| crystal | theory | remark | log10 k_des (s⁻¹) at 200 °C | log10 k_des (s⁻¹) at 300 °C | log10 k_des (s⁻¹) at 400 °C |
|---|---|---|---|---|---|
| HF on Mo(321) | detailed balance with unit sticking on rev-vdW-DF2 | this method missed its lab check on binding energies | 8.8 | 9.8 | 10.5 |
| MoH2Cp2 adsorbed on Si-terminated hexagonal MoSi2(10-11) | detailed balance with unit sticking on rev-vdW-DF2 | this method missed its lab check on binding energies | 4.5 | 6.7 | 8.2 |
| atomic F on Ru(0001) | detailed balance with unit sticking on r²SCAN+rVV10//rev-vdW-DF2 | the same calculation in rev-vdW-DF2 missed its lab check on binding energies | -30.1 | -22.4 | -17.0 |